{"compound": "Al(CH3CH(CH2)CH3)Cl2 adsorbed on Al/Sc-terminated Al3Sc(111)", "method": "detailed balance with unit sticking on optB88-vdW//rev-vdW-DF2", "remark": "the same calculation in rev-vdW-DF2 missed its lab check on binding energies", "common logarithm of the desorption rate coefficient k_des in s⁻¹ at 200 °C": -2.6, "common logarithm of the desorption rate coefficient k_des in s⁻¹ at 300 °C": 0.9, "common logarithm of the desorption rate coefficient k_des in s⁻¹ at 400 °C": 3.4}
{"compound": "Al(CH3)3 adsorbed on the Rh(111) surface", "method": "detailed balance with unit sticking on r2SCAN+rVV10//rev-vdW-DF2", "remark": "the same calculation in rev-vdW-DF2 missed its lab check on binding energies; the slab's lower magnetic state isn't used", "common logarithm of the desorption rate coefficient k_des in s⁻¹ at 200 °C": -9.7, "common logarithm of the desorption rate coefficient k_des in s⁻¹ at 300 °C": -4.9, "common logarithm of the desorption rate coefficient k_des in s⁻¹ at 400 °C": -1.6}
{"compound": "AlCp adsorbed on Al/Rh-terminated RhAl(110)", "method": "detailed balance with unit sticking on optB88-vdW//rev-vdW-DF2", "remark": "the same calculation in rev-vdW-DF2 missed its lab check on binding energies", "common logarithm of the desorption rate coefficient k_des in s⁻¹ at 200 °C": -15.2, "common logarithm of the desorption rate coefficient k_des in s⁻¹ at 300 °C": -9.7, "common logarithm of the desorption rate coefficient k_des in s⁻¹ at 400 °C": -5.9}
{"compound": "AlH(CH3)Cl adsorbed at the Al-terminated γ-TiAl(110) surface", "method": "detailed balance with unit sticking on optB88-vdW//rev-vdW-DF2", "remark": "the same calculation in rev-vdW-DF2 missed its lab check on binding energies", "common logarithm of the desorption rate coefficient k_des in s⁻¹ at 200 °C": -0.5, "common logarithm of the desorption rate coefficient k_des in s⁻¹ at 300 °C": 2.6, "common logarithm of the desorption rate coefficient k_des in s⁻¹ at 400 °C": 4.8}
{"compound": "RuO2 adsorbed on the Ru(0001) surface", "method": "detailed balance with unit sticking on RPBE//rev-vdW-DF2", "remark": "the same calculation in rev-vdW-DF2 missed its lab check on binding energies", "common logarithm of the desorption rate coefficient k_des in s⁻¹ at 200 °C": -18.9, "common logarithm of the desorption rate coefficient k_des in s⁻¹ at 300 °C": -12.5, "common logarithm of the desorption rate coefficient k_des in s⁻¹ at 400 °C": -8.1}
{"compound": "Si2H6 adsorbed on C49 TiSi2(021) with Si termination (a < c < b setting)", "method": "detailed balance with unit sticking on rev-vdW-DF2", "remark": "this method missed its lab check on binding energies", "common logarithm of the desorption rate coefficient k_des in s⁻¹ at 200 °C": 12.4, "common logarithm of the desorption rate coefficient k_des in s⁻¹ at 300 °C": 12.9, "common logarithm of the desorption rate coefficient k_des in s⁻¹ at 400 °C": 13.2}
{"compound": "SiCl2 surface species on ScSi(010) with Sc and Si in the topmost layer (axis lengths c < a < b)", "method": "detailed balance with unit sticking on RPBE//rev-vdW-DF2", "remark": "the same calculation in rev-vdW-DF2 missed its lab check on binding energies", "common logarithm of the desorption rate coefficient k_des in s⁻¹ at 200 °C": -7.9, "common logarithm of the desorption rate coefficient k_des in s⁻¹ at 300 °C": -3.7, "common logarithm of the desorption rate coefficient k_des in s⁻¹ at 400 °C": -0.7}
{"compound": "adsorbed MoCl4 on Si-terminated tetragonal MoSi2(112)", "method": "detailed balance with unit sticking on r2SCAN+rVV10//rev-vdW-DF2", "remark": "the same calculation in rev-vdW-DF2 missed its lab check on binding energies", "common logarithm of the desorption rate coefficient k_des in s⁻¹ at 200 °C": -10.3, "common logarithm of the desorption rate coefficient k_des in s⁻¹ at 300 °C": -5.5, "common logarithm of the desorption rate coefficient k_des in s⁻¹ at 400 °C": -2.1}